{"compound": "CCHCHCHCHC adsorbed on the Mo (110) facet", "method": "RPBE//rev-vdW-DF2", "remark": "the same calculation in rev-vdW-DF2 missed its lab check", "formation energy relative to CH4(g) and H2(g) [eV]": 6.61}
{"compound": "Ru(10-11)-adsorbed SiHN(C(CH3)(NCH3))(CH3)", "method": "RPBE//rev-vdW-DF2", "remark": "the same calculation in rev-vdW-DF2 missed its lab check; some starts fell apart, so it may be short-lived", "energy of formation from CH4(g), NH3(g), SiH4(g) and H2(g) [eV]": 3.19}